{"formula": "N-vacancy–2F complex near the interface of a Si3N4 overlayer on the polar Al0.25Ga0.75N faces", "case": "Al0.25Ga0.75N side of interface 1 with Si3N4 (Al0.25Ga0.75N(0001), metal polarity), distance 1.4 Å", "xc": "HSE06", "remark": "one site in one model", "net magnetic moment (spin only) in charge state 0 [μ_B]": 1, "maximum on-site spin moment from Hirshfeld partitioning, on Ga, charge state 0 [μ_B]": 0.33}
{"formula": "Zn4SeS3", "sg": "P-43m", "case": "Ge on S's site, an ordered alloy", "xc": "DD-RSH-CAM", "ε(4+/+) − Ev [eV]": 1.01, "Ec − ε(4+/+) [eV]": 2.69, "ε(+/0) − Ev [eV]": 1.31, "Ec − ε(+/0) [eV]": 2.39, "ε(0/-) − Ev [eV]": 2.34, "Ec − ε(0/-) [eV]": 1.36}
{"formula": "substrate-free HfO2 film with a thickness of 6 cation layers, cut parallel to the (111) plane of the polar Pca21 crystal", "case": "polar c axis, OH⁻ groups added to the positive face and H⁺ ions to the negative face, 1 of each per 45 Å² surface cell", "xc": "r²SCAN+rVV10", "remark": "not checked against measurements", "interlayer relaxation between cation layers 1 and 2 relative to the bulk (numbered from the positive polar surface) [%]": 0.4, "interlayer relaxation between cation layers 2 and 3 relative to the bulk (numbered from the positive polar surface) [%]": -0.2, "interlayer relaxation between cation layers 3 and 4 relative to the bulk (numbered from the positive polar surface) [%]": 0.0, "interlayer relaxation between cation layers 4 and 5 relative to the bulk (numbered from the positive polar surface) [%]": 0.2, "interlayer relaxation between cation layers 5 and 6 relative to the bulk (numbered from the positive polar surface) [%]": -0.4}
{"formula": "amorphous oxide of In and Ga in the atomic ratio 1:5", "case": "Ga atom (bonded to 4 O; to 5 O without the defect; 1.99 Å from the defect) at an O vacancy (charge +2; the missing O was bonded to 3 Ga; nearest metals Ga at 1.6 Å, Ga at 2.0 Å, Ga at 2.1 Å, In at 2.9 Å and Ga at 3.6 Å)", "xc": "r2SCAN", "remark": "such values missed their lab check; a learned potential made the glass", "⁷¹Ga quadrupole coupling constant (C_Q) [MHz]": -26.7, "electric field gradient asymmetry parameter": 0.65}
{"formula": "SiO2 on Si(001), 1.5% biaxial tensile strain", "case": "O atom (bonded to 2 Si at 1.63 to 1.70 Å with an angle of 148°; 2.2 Å from the defect's centre; 1.8 Å into the Si from the interface) at a Si vacancy (charge 0; 2.1 Å into the Si from the interface) in a stack", "xc": "r²SCAN ΔSCF on HSE06 geometries", "remark": "atoms' shifts narrowly missed their lab check; one small model of the interface; atoms move off their sites; includes this model's interface dipole", "ΔBE(O 1s) vs. the interior mean of defect-free amorphous SiO2 [eV]": -1.91}
{"formula": "clean Ge(001)-(2×1) apart from the reaction site", "case": "reaction PH* → P* + H* (decomposition of an adsorbed fragment; the group's H moves to a surface Ge atom that is two bonds from its site) bridging the two atoms of one dimer (Ge and Ge), 2.56 nm² surface cell", "xc": "r²SCAN+rVV10", "remark": "other bonds change too; the surface rearranged as it relaxed", "ΔZPE‡ [eV]": -0.09, "difference in zero-point energy between products and reactants (products minus reactants) [eV]": -0.02}
{"formula": "short-circuited Al(111)/wurtzite AlN(0001)/Al(111) capacitor", "case": "8 cation planes thick, fcc Al strained to fit the film, abrupt single-domain model, polarized from bottom to top, with one N vacancy in the outermost layer at the top interface, one per 58 Å², neutral cell, planes counted from the interface that the polarization points away from", "xc": "r²SCAN+rVV10", "remark": "not checked against measurements; an electrode reconstructed", "out-of-plane polar displacement of cations relative to anions in cation layer 1 [Å]": 0.58, "out-of-plane polar displacement of cations relative to anions in cation layer 2 [Å]": 0.59, "out-of-plane polar displacement of cations relative to anions in cation layer 3 [Å]": 0.59, "out-of-plane polar displacement of cations relative to anions in cation layer 4 [Å]": 0.59, "out-of-plane polar displacement of cations relative to anions in cation layer 5 [Å]": 0.59, "out-of-plane polar displacement of cations relative to anions in cation layer 6 [Å]": 0.59}
{"formula": "NH2NH on the TMM-covered Ru(0001) surface (2.0 TMM nm⁻²)", "case": "1.02 nm² cell, tmm: trimethylenemethane", "xc": "optB88-vdW//rev-vdW-DF2", "remark": "the same calculation in rev-vdW-DF2 missed its lab check on clean surfaces", "formation energy (reference species: NH3(g), H2(g)) [eV]": 0.30, "ΔE_ads relative to the clean surface (positive = weaker adsorption) [eV]": 0.22}
{"formula": "2H-WSe2 (P63/mmc) doped on the Se site to Te/(Te + Se) = 6.25% (2.0×10²¹ cm⁻³)", "case": "ordered uncharged dopants in a bulk layered crystal, r2SCAN+rVV10-optimized lattice of the undoped material, spin-orbit effects ignored", "xc": "HSE06 on r²SCAN+rVV10 geometries", "remark": "not checked against measurements", "conduction band velocity normalized to the undoped band's at the level one electron per dopant would reach (corrected for the dopant array's band folding)": 1.07, "unfolded conduction-band spectral weight at the Fermi level expected for one electron per dopant [%]": 96, "contribution of tellurium orbitals to the conduction band at the hypothetical Fermi surface for one electron per dopant [%]": 3.8, "pre-doping CB weight on the replaced atom at EF for 1 e⁻ per dopant [%]": 2.3}
{"formula": "the reaction NiCp(NO)* → Ni(cyclo[CCHCHCHCH])(NO)* + H* on Ni/Si-terminated NiSi(111) precovered with 2.6 Si per nm²", "case": "1.16 nm² cell", "xc": "harmonic transition-state theory on RPBE//rev-vdW-DF2", "remark": "may be too fast, as any rise to the separated fragments isn't counted", "log10 of the reaction probability per gas-surface collision at 300 °C": -13.1}
{"formula": "alpha-quartz silicon(IV) oxide", "case": "H_i–V_O center, total spin moment of 0 μB in the +1 charge state and 1 μB in the 0 charge state", "xc": "r²SCAN + one-dimensional multiphonon theory with HSE06 coupling", "remark": "one charge is never the lowest (negative U); one vibration describes it poorly; from an extrapolated curve; such values missed their lab check badly, and real capture can be far faster", "electron trapping cross-section at 300 K, direct multiphonon mechanism, trap charge +1 before capture [cm²]": 1.4e-14}
{"formula": "pristine CoSi2(111) terminated by a complete Si–Co–Si triple layer", "case": "surface Si atom (bonded to Co, and to 2 Cl and P of the adsorbate; 1.1 Å above the adsorbate-free surface's top heavy atom) beside reacted PCl3 (split into P (on Co and Si), 2 × Cl (on Si) and Cl (on Co and Si)), adsorbed at a surface density of 0.91 × 10¹⁴ per cm²", "xc": "RPBE ΔSCF on r²SCAN+rVV10 geometries", "remark": "its lab check passed, but had no case like this; other products may be lower", "binding energy of the Si 2p3/2 photoemission line (zero at the Fermi level, calibrated using one measured line) [eV]": 100.70, "binding energy offset of the silicon 2p3/2 photoemission peak from the substrate's own peak [eV]": 1.20}
{"formula": "Si/Ti-terminated TiSi(210) with H in a subsurface interstitial position", "case": "axes b < c < a, 1.0 H atoms/nm², most stable site up to 2.15 Å deep", "xc": "rev-vdW-DF2", "remark": "this method missed its lab check on pure metals", "absorption energy of H relative to ½ H2(g) (negative = exothermic) [eV]": -0.17, "energy difference ΔE with respect to H at the surface adsorption site [eV]": 0.08}
{"formula": "a-InGaZnO (In:Ga:Zn = 1:4:1)", "case": "Zn atom (bonded to 4 O; 3.76 Å from the defect) at an O vacancy holding one H (charge -1; as H on metal; the missing O was bonded to 1 In, 1 Ga and 1 Zn; nearest metals Ga at 1.5 Å, In at 1.8 Å, Zn at 2.3 Å, In at 3.4 Å and Ga at 3.6 Å)", "xc": "r2SCAN", "remark": "not checked against measurements; a learned potential made the glass; metals trap two of the electrons, and in HSE06 such forms are almost never as stable as charge +1; without the cell's charged background, about 0.2 eV higher per unit of positive charge; with the core hole its sign may differ", "initial-state Zn 1s core-level shift (CLS) from the mean Zn binding energy in the defect-free film [eV]": -0.01, "initial-state Zn 1s core-level binding energy shift relative to the same atom in the defect-free structure [eV]": -0.14}
{"formula": "gaseous MoCl5(thf)", "case": "name: pentachloro(tetrahydrofuran)molybdenum", "xc": "PBE0-D3(BJ)//ωB97X-D3(BJ)", "remark": "not checked against measurements", "ionisation energy (vertical) [eV]": 8.55, "adiabatic ionization energy [eV]": 8.42, "EA_v [eV]": 3.42, "electron affinity (adiabatic) [eV]": 3.73, "E(neutral) − E(anion) at the anion's equilibrium geometry [eV]": 3.88}
{"formula": "Si(110) with a single hydrogen atom chemisorbed on each first-layer silicon atom", "case": "etch step (*Si)(*SiH)2Si• + CHF3(g) → (*Si)(*SiH)2SiF + CHF2(g) (the dangling bond taking F from CHF3), 1.25 nm² surface cell", "xc": "r²SCAN+rVV10", "remark": "this method missed its lab check on barriers; semilocal DFT tends to lower or remove radicals' barriers", "E_act (adsorbed reactants → TS) [eV]": 1.15, "ETS (relative to separated reactants) [eV]": 0.97, "reverse activation barrier with respect to the adsorbed final state [eV]": 1.48, "overall Ea (max. rise from any state to a later one, incl. desorption) [eV]": 1.15}